Simulation summary

compound; system; functional; remark; result
gas-phase reaction SiBr4 + NH3 → SiBr3(NH2) + HBr; -; CCSD(T)//PBE0-D3(BJ); -; reaction enthalpy at 298 K 10.4 kJ/mol
gas-phase protolysis Cu(Me-amd) + HI → CuI + HMe-amd; HMe-amd: N,N'-dimethylacetamidine, Me-amd: N,N'-dimethylacetamidinate; PW6B95-D3(BJ)//ωB97X-D3(BJ); the same calculation in ωB97M-V missed its lab check on transition metals' reaction enthalpies; enthalpy of reaction at 298 K -120.8 kJ/mol
gas-phase reaction Al(N(CH3)2)2(hfac) → Al(N(CH3)2)(hfac) + N(CH3)2; hfac: hexafluoroacetylacetonate; CCSD(T)//PBE0-D3(BJ); not checked against measurements; reaction enthalpy at 298 K 288.9 kJ/mol
gas-phase reaction Ru(C6H6) + C6H5OH → RuH(OC6H5)(C6H6); "second reactant: a molecular model of a phenolic hydroxyl; surface modeled: an oxidised carbon mask, or a resist"; PW6B95-D3(BJ)//ωB97X-D3(BJ) (ωB97X-V for some structures); not checked against measurements; enthalpy of reaction at 298 K -163.2 kJ/mol